First-principles data

1. hydroxylated (101) face of α-cristobalite SiO$_{2}$ with 4.9 OH nm⁻² present as single silanols, band of the O-H stretch of OH bonded to Si (one mode per cell) at the reacting site after the step Hf-O-H* + ZrCl4 → Hf-O-ZrCl3* + HCl (earlier: HfCl4 binds at O-H and loses Cl as HCl, then H2O replaces the grafted group's Cl with OH, releasing HCl (three times)), computational cell 1.6 nm² in area: r2SCAN+rVV10 (remark: such values missed their lab check in r2SCAN+rVV10; the product may have lower forms) wave number (harmonic) 3811 cm⁻¹, ν$_{anh}$ (Morse estimate) 3623 cm⁻¹, harmonic wavenumber with deuterium substituted for hydrogen 2776 cm⁻¹